DFT results

When W4S5Se3 (space group Pm, monoclinic) (ordered, space group Pm, 25% unlike pairs) is calculated with GFN1-xTB (tight binding), the volume is 18 Å³ per atom. We ran r2SCAN on the zirconium tungsten molybdenum nitride ZrWMo2N4 (space group P2/m, monoclinic) (-1.5% axial strain in the [010] direction) and found that its density of states within about 0.2 eV of the Fermi level is 0.447 states/eV per atom, its energy relative to the unstrained cell is 3.039 meV/atom and its uniaxial stress, positive in tension is -6.193 GPa. When HfTi2CN2 (space group Imm2, orthorhombic) (-1% axial strain in the [100] direction) is calculated with PET-OMAD-S (machine-learned potential), the energy relative to the unstrained cell is 1.322 meV/atom and the uniaxial stress, positive in tension is -4.119 GPa. We ran PBEsol on γ-brass Zn8Ag5 (+3% axial strain in the [111] direction) and found that its lattice constant a is 9.260 Å, its density is 8.897 g/cm³, its mean distance to the nearest neighbour is 2.631 Å, its shortest distance from Zn to its first shell of neighbours is 2.602 Å, its longest distance from Zn to its first shell of neighbours is 3.036 Å and its mean transverse strain is -0.989 %. When unstrained Zn8Ag5 (cubic, I-43m) is measured, a = 9.349 Å.